Task: estimate the r2SCAN+rVV10//rev-vdW-DF2 result for the CH2CHCHCHO* + O* → CH2CHCHCO* + OH* step on the (0001) surface of Ru (remark: the same calculation in rev-vdW-DF2 missed its lab check).
Answer: ΔE‡ from the separately adsorbed reactants 1.52 eV

Task: estimate the optB88-vdW//rev-vdW-DF2 result for Si2Cl6 on Si-terminated TiSi(210) (b < c < a setting) (remark: the same calculation in rev-vdW-DF2 missed its lab check).
Answer: E_ads (negative if bound) -1.11 eV and formation energy E_f with respect to gaseous HCl, SiH4 and H2 -6.02 eV

Q: What does r2SCAN+rVV10 give for the reaction Si-CH3 + H2 → Si-H + CH4 of one molecule with one Si-CH3 bond in organosilicate glass (SiCOH) with two methyl groups to three Si (modelled as Si27C18O45H54) (at one 1.83 Å bond picked as typical, with the attacked Si bonded to 3 O and 1 C, and the leaving C to 3 H and 1 Si at angles of 109°, 111° and 112° to the bond) (remark: not checked against measurements; the glass is a bond-switching model)?
A: The pre-reactive complex energy relative to the separated reactants (free molecule and empty glass) is -0.04 eV.

Task: estimate the DFT-r2SCAN result for the 105 O atoms in amorphous oxide with a metal composition of In:Ga:Zn = 10:1:1 (undefected host, quenched structure no. 3) (remark: not checked against measurements; a learned potential made the glass).
Answer: SD over atoms of the O 1s chemical shift (initial state) 0.31 eV, most negative O 1s core-level binding-energy shift from the average (initial-state approximation) -0.81 eV and initial-state EB,max − ⟨EB⟩ for the O 1s level of these atoms 1.23 eV

Task: estimate the DFT-r2SCAN result for an O atom (neighbours Ga at 1.80 Å (which has 5 O), Ga at 1.89 Å (6 O), In at 2.14 Å (6 O)) in a-InGaO (In:Ga = 1:2) (undefected host, quenched structure no. 2) (remark: not checked against measurements; a learned potential made the glass).
Answer: O 1s binding energy shift without final-state effects, relative to the O average in the defect-free film -0.66 eV

Q: What does harmonic transition-state theory on optB88-vdW//rev-vdW-DF2 give for the reaction cyclo[CCHCHCHCH]* → CHCHCHCHC* on Ru/Si-terminated CsCl-type RuSi(110) (remark: the same calculation in rev-vdW-DF2 missed its lab check on barriers)?
A: The log10(k1/s⁻¹), forward step, T = 200 °C is -0.9, the log10(k1/s⁻¹), forward step, T = 300 °C is 1.6 and the log10(k1/s⁻¹), forward step, T = 400 °C is 3.3.

Q: What does HSE06 on r2SCAN geometries give for a Zn atom (bonded to 4 O at 1.87 to 2.13 Å) in amorphous oxide with a metal composition of In:Ga:Zn = 2:1:2 (undefected host, quenched structure no. 2) (remark: such values missed their lab check; a learned potential made the glass)?
A: The ⁶⁷Zn quadrupole coupling C_Q (eQV_zz/h) is -31.6 MHz.

Task: estimate the HSE06 on r2SCAN geometries result for a Ga atom (bonded to 4 O; 2.37 Å from the defect) at interstitial H (charge -1; as H on metal; nearest metals Zn at 1.7 Å, In at 1.9 Å, Ga at 2.4 Å, Zn at 3.2 Å and In at 3.3 Å) in amorphous In-Ga-Zn oxide (In:Ga:Zn = 3:1:2) (remark: such values missed their lab check; a learned potential made the glass; usually not the lowest form at this charge).
Answer: nuclear quadrupole coupling constant C_Q of ⁷¹Ga -17.9 MHz

Task: estimate the r2SCAN-D4//ωB97X-D3(BJ) result for the electron-attachment-induced fragmentation of vapor-phase TaF5(CO) into TaF4(CO)⁻ and neutral F (remark: not checked against measurements).
Answer: thermodynamic threshold (T = 0 K) 3.47 eV

Task: estimate the r2SCAN on r2SCAN+rVV10 geometries result for a free-standing ZrO2 slab (parent phase: polar orthorhombic Pca21, orientation: (011), cation layers: 8) (polar along c, added OH⁻/H⁺ ion pairs at 1 per 38 Å² cell, anion on the positive face and cation on the negative) (remark: not checked against measurements).
Answer: surface energy γ (mean of both faces, relative to the crystal and free H2O at 0 K) 1.1 J/m^2, total energy referenced to the bulk monoclinic (P21/c) crystal and isolated H2O molecules at T = 0 K 382.6 meV per cation and polymorph energy of the bulk from which the slab was cut, measured from the monoclinic (P21/c) bulk 50.0 meV per cation

Q: What does HSE06 on r2SCAN geometries give for an O atom (bonded to 3 In and 1 Zn; 3.08 Å from the defect) at an O vacancy holding one H (charge -1; as H on metal; the missing O was bonded to 1 In and 2 Zn; nearest metals Zn at 1.9 Å, Zn at 2.3 Å, Zn at 2.9 Å, In at 2.9 Å and Zn at 3.3 Å) in amorphous In-Ga-Zn oxide (In:Ga:Zn = 1:1:2) (remark: such values missed their lab check; a learned potential made the glass; it may ionize in a larger cell; metals trap two of the electrons, and in HSE06 such forms are almost never as stable as charge +1; includes a lasting rearrangement of the glass)?
A: The electric quadrupole coupling constant C_Q of the O-17 nucleus is -2.54 MHz.

Q: What does transition-state theory on optB88-vdW//r2SCAN+rVV10 (no better than guessing on published processes) give for the initial uptake of bis(ethylcyclopentadienyl)ruthenium after the inhibitor aniline (100 Pa; a full layer wherever it stays) on bare Ru(0001) versus 4H-SiC(0001), with one H on each top Si atom (p_precursor = 10 Pa) (remark: r2SCAN+rVV10 missed its lab check on sticking probabilities; first steps on ideal surfaces, not a film's selectivity; this approach missed its lab check on selectivity; uptake on H-terminated SiC is rough; uptake on Ru(0001) may be too high)?
A: The log10 of the uptake rate on Ru(0001) over that on H-terminated SiC (150 °C) is 33.5, the log10 of the uptake rate on Ru(0001) over that on H-terminated SiC (250 °C) is 27.9 and the log10 of the uptake rate on Ru(0001) over that on H-terminated SiC (350 °C) is 24.1.

Q: What does r2SCAN-D4/SMD//B3LYP-D4 with no outer waters give for the ligand exchange reaction [Mn(NH2OH)(H2O)5]²⁺ + NH2OH → [Mn(NH2OH)2(H2O)4]²⁺ + H2O in water (ligand, in any protonation state: hydroxylamine) (remark: the same calculation in ωB97M-V/SMD missed its lab check; the method's mean absolute error on like measurements is 8.8 log units)?
A: The log stability constant (log₁₀ K) at 25 °C is 2.1.

Task: estimate the transition-state theory on r2SCAN+rVV10 result for the reaction Ru(tmm)(CO)3 → Ru(tmm)(CO)2* + CO (Ru(tmm)(CO)3 = tricarbonyl(trimethylenemethane)ruthenium) at a full inhibitor layer of hexafluoroacetylacetone (enol) (bound by Hhfac + NH2* → C5HO2F6* + NH3; 1.7 per nm²) on amorphous Si3N4 with 4.3×10¹⁴ cm⁻² NH2 and 4.3×10¹⁴ cm⁻² NH (1.16 nm² supercell, gas pressure 10 Pa) (remark: not checked against measurements; an unconfirmed saddle; its edge-sharing tetrahedra may be unusually reactive; one patch of a glass that a learned potential made; the slab has a lower form; with estimated vibrations).
Answer: log10 of the pre-exponential factor for the reaction from the adsorbed state in s⁻¹ at 250 °C 13.5 and log10 of the surface reaction rate constant relative to the adsorbed state, k in s⁻¹, T = 250 °C -10.4

Q: What does PBEsol (partly with r2SCAN force constants) + T-matrix and Boltzmann transport give for Mn on Si's site in 4H-SiC (P63mc) (4H polytype, quasi-cubic (k) Si site, charge +1, 2 unpaired electrons, no free-carrier scattering, 1e20 defects/cm³, averaged over directions) (remark: the same calculation in r2SCAN missed its lab check on dopants that give free carriers; the defect's scattering is probably a little low; leaves out scattering by the defect's spin or reorientation; from a small supercell, whose images affect the defect strongly)?
A: The lattice thermal conductivity (T = 300 K, boundary mean free path Λb = 20 nm) is 24.8 W/mK, the lattice thermal conductivity (T = 300 K, boundary mean free path Λb = 100 nm) is 54.3 W/mK and the lattice thermal conductivity (T = 300 K, boundary mean free path Λb = 1000 nm) is 109 W/mK.

Task: estimate the RPBE//rev-vdW-DF2 result for SiH2F* → SiHF* + H* on Rh(211) (remark: not checked against measurements; a bond is so stretched that an adsorbate may be little more than its pieces).
Answer: ΔEr (each adsorbed species calculated separately) -0.55 eV

Q: What does PBE0-D3(BJ) give for the gas-phase reaction ZnH(OEt) → Zn(OEt) + H?
A: The R(Zn-H_LG) in the reactant, LG = leaving group is 1.495 Å, the total Wiberg-Mayer bond order to the leaving ligand is 0.68, the relaxed force constant of the bond that breaks is 244 N/m, the net Bader charge on the leaving group in the reactant is -0.30 e and the De to unrelaxed fragments is 342 kJ mol⁻¹.

Q: What does transition-state theory on r2SCAN+rVV10 give for the reaction RuO4 → RuO3* + O* (with further changes of bonds, opening one of the surface's Si-Si bonds, with one of its O inserted into a bond of the surface) on Si(100)-2×1:H, with a single H on every dimer atom (1.18 nm² supercell, gas pressure 10 Pa) (remark: this method missed its lab check on sticking probabilities; a higher saddle may lie on the way; a lower, reacted state exists; a spin crossing wasn't calculated; a structure isn't fully relaxed; an electron probably moves on adsorption; an unconfirmed saddle; other bonds change too; the path was followed in a higher electronic state; with estimated vibrations)?
A: The log10 of net reaction events per site per second at 150 °C, disregarding competing reactions is 4.3, the log10 of net reaction events per site per second at 250 °C, disregarding competing reactions is 4.3, the log10 of net reaction events per site per second at 350 °C, disregarding competing reactions is 4.2 and the log10 of net reaction events per site per second at 450 °C, disregarding competing reactions is 4.2.

Task: estimate the HSE06 band edges on the r2SCAN+rVV10 line-up result for an MFM capacitor at 0 V (ferroelectric: tetragonal P4mm BaTiO3 (001), both electrodes: Pt (001)) (17 cation planes thick, ending in BaO, at -3% biaxial strain, fcc Pt strained to fit the film, single domain) (remark: this method missed its lab check; an interface reacted).
Answer: n-type SBH (polarization away from the interface) 0.92 eV, conduction-band offset from the electrode Fermi level (P toward the interface) 1.22 eV, hole SBH at the interface on the tail side of the polarization vector 2.53 eV and p-type Schottky barrier with polarisation pointing towards the interface 2.23 eV

Task: estimate the RPBE//r2SCAN+rVV10 result for the reaction Ti* + WCl6(g) → [1 W in Ti's place, with 2 Cl adsorbed]* + TiCl4(g) at a top Ti atom (originally bonded to 5 O) on bare rutile TiO2(110) (1.15 nm² cell) (remark: not checked against measurements; sensitive to the slab's thickness).
Answer: reaction energy for the conversion step -0.49 eV

Q: What does rev-vdW-DF2 give for Al/Ir-terminated IrAl(110) with adsorbed CH3CCHC?
A: The minimum bond length from adsorbed-species carbon to surface iridium is 1.80 Å, the d_max(C-C) within the adsorbate is 1.50 Å and the maximum C-H bond length within the adsorbate is 1.11 Å.

Q: What does RPBE + Boltzmann transport with electron-phonon scattering give for Cu2ZrIn (Fm-3m) (remark: the same calculation in r2SCAN missed its lab check on Hall coefficients for a constant mean free path)?
A: The 295 K ordinary Hall coeff. (low field, − for electrons, + for holes) is -2.71 ×10⁻¹⁰ m³/C and the phonon-limited Hall mobility μH at 295 K is 16 cm²/Vs.

Q: What does r2SCAN+rVV10 give for a (001)-oriented freestanding β-Ga2O3 (C2/m) film 6 cation layers thick (orientation referred to a 12.2 Å × 3.0 Å × 5.8 Å cell, 2×1 periodic cell, after adsorption of 4 HF per 37 Å² on each face) (remark: not checked against measurements)?
A: The bulk-referenced out-of-plane strain between cation planes 1 and 2 (labeled from the surface, two-face average) is -0.1 %, the bulk-referenced out-of-plane strain between cation planes 2 and 3 (labeled from the surface, two-face average) is 0.0 % and the bulk-referenced out-of-plane strain between cation planes 3 and 4 (labeled from the surface, two-face average) is -0.1 %.

Task: estimate the r2SCAN+rVV10 result for the Wulff shape of monoclinic (P21/c) HfO2 (with water at a chemical potential of -1.0 eV from a free molecule's energy at 0 K, built from the faces (-101), (-111), (001), (010), (011), (100), (101), (110), (111)) (remark: not checked against measurements).
Answer: area share of the (-111) faces 20 %, area share of the (111) faces 12 %, area share of the (001) faces 8 %, area share of the (100) faces 8 %, area share of the (010) faces 9 % and area share of the (-101) faces 6 %

Q: What does DFT-HSE06 give for an O vacancy in amorphous In-Ga oxide (In:Ga = 1:1) (180-atom sample no. 5) (remark: a learned potential made the glass; not checked against measurements; the RPA puts such levels lower in energy)?
A: The thermodynamic (+2/0) level measured downwards from the conduction band minimum, with the site optimized separately for each charge state is -0.22 eV.

Task: estimate the rev-vdW-DF2//r2SCAN+rVV10 result for the reaction MoCl5 → MoCl4* + Cl* at a full inhibitor layer of methanesulfonic acid (bound by MeSO3H + OH* → CH3SO3* + H2O; 3.6 per nm²) on amorphous Al2O3 film surface with an areal OH density of 7.2/nm² (simulation cell cross-section 1.11 nm²) (remark: not checked against measurements; one patch of a glass that a learned potential made; the slab has a lower form).
Answer: apparent barrier (transition state vs. separated reactants) 1.81 eV, activation barrier from the adsorbed state 2.67 eV and ΔETS, inhibited minus uninhibited surface, each at its best site 3.22 eV

Task: estimate the DFT-r2SCAN result for an O atom (bonded to 1 In and 2 Ga; 2.76 Å from the defect) at interstitial H (charge -1; as a hydroxyl; nearest metals Ga at 2.3 Å, Zn at 2.3 Å, In at 2.6 Å, Ga at 2.8 Å and Ga at 3.0 Å) in amorphous oxide with a metal composition of In:Ga:Zn = 1:2:1 (remark: such values missed their lab check; a learned potential made the glass; it may ionize in a larger cell; metals trap two of the electrons, and in HSE06 such forms are almost never as stable as charge +1).
Answer: electric quadrupole coupling constant C_Q of the O-17 nucleus 6.58 MHz and EFG asymmetry parameter η 0.08

Task: estimate the DFT-r2SCAN result for a Zn atom (bonded to 4 O; 3.24 Å from the defect) at an O vacancy holding one H (charge -1; as H on metal; the missing O was bonded to 1 Ga and 3 Zn; nearest metals Ga at 1.5 Å, Zn at 1.7 Å, Zn at 1.8 Å, Zn at 2.0 Å and Ga at 3.3 Å) in a-GaZnO (Ga:Zn = 1:1) (remark: not checked against measurements; a learned potential made the glass; metals trap two of the electrons, and in HSE06 such forms are almost never as stable as charge +1; without the cell's charged background, about 0.2 eV higher per unit of positive charge; with the core hole its sign may differ).
Answer: Zn 1s binding energy shift without final-state effects, relative to the Zn average in the defect-free film 0.22 eV and Zn 1s BE shift (initial state only, same atom, defective minus pristine) 0.03 eV

Q: What does DFT-r2SCAN give for H_i in a stack of amorphous Al2O3 between W(110) electrodes at 6.2 excess O per square nanometre (8.6 Å from the electrode's outer plane at interface 1, in the amorphous Al2O3, 8.8×10¹³ per cm²) (remark: one site in one model)?
A: The equilibrium defect charge state at the electrode's Fermi level is -1 e, the Bader electrons gained by the electrode from the defect is -0.47, the Bader charge of the H atom is -0.77 e and the closest-neighbor bond length of the H atom, to Al is 1.6 Å.

Task: estimate the HSE06 ΔSCF on r2SCAN+rVV10 geometries result for a surface Mg atom (bonded to 5 O, and to N of the adsorbate; level with the adsorbate-free surface's top heavy atom) beside intact adsorbed trisilylamine on bare MgO(100) (coverage 0.71 per nm²) (remark: its lab check passed, but had no case like this; its calibration, in a metal, may not carry over; at best metastable, as a reacted form is lower).
Answer: EB(Mg 2p3/2) (adsorbate-free surface E_vac = 0, calibrated to one experimental line) 53.78 eV

Q: What does transition-state theory on r2SCAN+rVV10 give for the etch step *NbCl + *Cl → NbCl2(g) (the Nb is an adatom, and takes Cl from the terrace) on Nb(110) with 0.8×10¹⁴ Cl/cm² on its terrace (1.23 nm^2 surface supercell) (remark: not checked against measurements; the products lie above the transition state)?
A: The log10 of the rate constant for crossing the barrier (in s⁻¹) at 25 °C is 4.4, the log10 of the rate constant for crossing the barrier (in s⁻¹) at 250 °C is 8.0 and the log10 of the rate constant for crossing the barrier (in s⁻¹) at 600 °C is 9.9.

Task: estimate the rev-vdW-DF2 result for the elementary step CHCHCHCCH* → CHCHCH* + CHC* on Si-terminated RhSi(011) in the MnP structure (b < a < c setting) (remark: not checked against measurements).
Answer: ΔEr (each adsorbed species calculated separately) 0.20 eV